Simulation summary

At the r²SCAN level, a Ga atom (bonded to 4 O; 2.42 Å from the defect) at an O vacancy holding two H (charge +2; as one H on metal and a hydroxyl; the missing O was bonded to 2 In and 1 Zn; nearest metals In at 2.1 Å, In at 2.1 Å, Zn at 2.6 Å, Zn at 3.6 Å and Zn at 3.6 Å) in amorphous InGaZnO4 of low density (5.53 g/cm³) (remark: such values missed their lab check; a learned potential made the glass) shows a ⁷¹Ga C_Q of -22.8 MHz and a quadrupolar asymmetry of 0.84.